Computed values

crystal, system, theory, remark, result
bare monoclinic HfO2(-111), "C atom (bonded to 3 F and C) of intact adsorbed CF3COOH, coverage 0.76 per nm²", PBEsol ΔSCF on r²SCAN+rVV10 geometries, "not checked against measurements; at best metastable, as a reacted form is lower; a bond of the surface opens", C 1s XPS chemical shift referenced to the C atom bonded to C and 3 F in the free CF3COOH molecule -2.04 eV
fluorinated wurtzite ZnO(10-10) (F coverage 11.9 nm⁻²), "C atom (bonded to H and 2 C; one of 3 alike) of intact adsorbed pyridine, 0.75 nm⁻² coverage", HSE06 ΔSCF on r²SCAN+rVV10 geometries, "not checked against measurements; the surface is metastable, as it has a lower form; a bond of the surface opens", "shift in C 1s binding energy relative to C with H and 2 C neighbours in gas-phase pyridine, averaged over 3 such atoms 1.05 eV"
bare monoclinic-phase ZrO2 (-111) substrate, "C atom (in C4H9S; bonded to 2 H, C and S) of reacted BuSH (split into C4H9S (on Zr) and H (on O)), 0.75 nm⁻² coverage", r²SCAN ΔSCF on r²SCAN+rVV10 geometries, not checked against measurements; other products may be lower, "core-level C 1s binding-energy shift (relative to C bonded to 2 H, C and S in gaseous BuSH) -1.34 eV; initial-state part of the C 1s shift (relative to C bonded to 2 H, C and S in gaseous BuSH) 0.11 eV; final-state (screening) part of the C 1s shift (relative to C bonded to 2 H, C and S in gaseous BuSH) -1.45 eV"
H-terminated Si(100)-(2×1) (one H per dimer atom), "C atom (in C5H5Ni; bonded to H, 2 C and Ni; one of 5 alike) of the adsorbed product of the step Si-H* + NiCp2 → Si-Ni(C5H5)* + CpH, 0.85 nm⁻² coverage", PBEsol ΔSCF on r²SCAN+rVV10 geometries, "not checked against measurements; the product may have lower forms; less sure, as electrons probably drifted into a level that the hole pulls down", C 1s chemical shift referenced to the carbon atom bonded to 4 H in the free CH4 molecule -1.60 eV
clean Cu(111) surface, "C atom (bonded to 2 C, and to 3 Cu of the surface; one of 2 alike) of intact adsorbed 3-hexyne, 0.67 nm⁻² coverage", r²SCAN ΔSCF on r²SCAN+rVV10 geometries, not checked against measurements, "core-level C 1s binding-energy shift (relative to C bonded to 2 C in gaseous hexyne, after adding the adsorbate-free surface's work function) -1.31 eV; initial-state part of the C 1s shift (relative to C bonded to 2 C in gaseous hexyne, after adding the adsorbate-free surface's work function) 2.29 eV; final-state (screening) part of the C 1s shift (relative to C bonded to 2 C in gaseous hexyne, after adding the adsorbate-free surface's work function) -3.60 eV"
hydroxylated alpha-phase Al2O3 (0001) with 15.3 × 10¹⁴ bridging OH groups per cm², "C atom (in a molecule with no bond to the surface; bonded to 3 H and C; one of 6 alike) of intact adsorbed W(NtBu)2(NMe2)2, 0.73 nm⁻² coverage", HSE06 ΔSCF on r²SCAN+rVV10 geometries, not checked against measurements, core-level C 1s binding-energy shift (relative to C bonded to 3 H and C in gaseous W(NtBu)2(NMe2)2) -0.76 eV
bare CoSi2(111) slab whose topmost trilayer is Si–Co–Si, "C atom (bonded to H and 2 C; one of 5 alike) of intact adsorbed aniline, 0.91 nm⁻² coverage", PBEsol ΔSCF on r²SCAN+rVV10 geometries, not checked against measurements, "core-level C 1s binding-energy shift (relative to C bonded to H and 2 C in gaseous aniline, a mean over 5 such atoms, after adding the adsorbate-free surface's work function) -0.29 eV"
(101) surface of α-cristobalite SiO2 with a single-silanol density of 4.9 nm⁻², "C atom (in C4H11HfO3; bonded to 2 H, O and C; one of 2 alike) of the adsorbed product of the step O-Hf(OEt)3* + H2O → O-Hf(OH)(OEt)2* + EtOH (earlier: Hf(OEt)4 monomer binds at O-H and loses OEt as EtOH), 0.61 nm⁻² coverage", r²SCAN ΔSCF on r²SCAN+rVV10 geometries, not checked against measurements; the product may have lower forms, "core-level C 1s binding-energy shift (relative to C bonded to 2 H, O and C in gaseous Hf(OEt)4) -0.09 eV"
clean Ru(0001) surface, "C atom (bonded to 3 H and C) of intact adsorbed Pt(MeCp)Me3, 0.99 nm⁻² coverage", r²SCAN ΔSCF on r²SCAN+rVV10 geometries, "not checked against measurements; partly dissociated, with a bond stretched by over 18%; at best metastable, as a reacted form is lower", "core-level C 1s binding-energy shift (relative to C bonded to 3 H and C in gaseous Pt(MeCp)Me3, after adding the adsorbate-free surface's work function) -1.10 eV; initial-state part of the C 1s shift (relative to C bonded to 3 H and C in gaseous Pt(MeCp)Me3, after adding the adsorbate-free surface's work function) 0.92 eV"
bare amorphous InGaZnO4, "C atom (bonded to 3 H and N; one of 8 alike) of intact adsorbed Zr(NMe2)4, coverage 0.86 per nm²", HSE06 ΔSCF on r²SCAN+rVV10 geometries, "not checked against measurements; one small patch, and a learned potential made the glass; partly dissociated, with a bond stretched by over 18%", "C 1s core-level shift (CLS) vs. gas-phase Zr(NMe2)4 C bonded to 3 H and N, mean of 8 alike atoms 0.44 eV"
bare W(110), "C atom (bonded to 2 H and C, and to 3 W of the surface; one of 2 alike) of intact adsorbed (2,4-dimethylpentadienyl)(ethylcyclopentadienyl)ruthenium, coverage 0.88 per nm²", r²SCAN ΔSCF on r²SCAN+rVV10 geometries, "not checked against measurements; partly dissociated, with a bond stretched by over 18%", "core-level C 1s binding-energy shift (relative to C bonded to 2 H, C and Ru in gaseous Ru(EtCp)(dmpd), after adding the adsorbate-free surface's work function) 0.36 eV; initial-state part of the C 1s shift (relative to C bonded to 2 H, C and Ru in gaseous Ru(EtCp)(dmpd), after adding the adsorbate-free surface's work function) 2.71 eV; final-state (screening) part of the C 1s shift (relative to C bonded to 2 H, C and Ru in gaseous Ru(EtCp)(dmpd), after adding the adsorbate-free surface's work function) -2.35 eV"
"bare NiSi(010), in the setting Pnma, whose b is the shortest axis", "C atom (bonded to H, C and Co, and to Si of the surface) of intact adsorbed dicobalt hexacarbonyl tert-butylacetylene, coverage 0.44 per nm²", RPBE ΔSCF on r²SCAN+rVV10 geometries, "not checked against measurements; the thin slab distorts; the surface is metastable, as it has a lower form; partly dissociated, with a bond stretched by over 18%; a bond of the surface opens", "core-level C 1s binding-energy shift (relative to C bonded to H, C and 2 Co in gaseous CCTBA, after adding the adsorbate-free surface's work function) -2.58 eV"